First-principles data

titanium disilicide (space group Fddd, no. 70), S bound to the Si vacancy by r2SCAN+rVV10 on rescaled r2SCAN geometries (remark: not checked against measurements) -> log10 of the vacancy concentration per host atom required to trap 50% of the S at 100 °C -68.9, log10 of the vacancy concentration per host atom required to trap 50% of the S at 400 °C -38.3, log10 of the vacancy concentration per host atom required to trap 50% of the S at 800 °C -24.1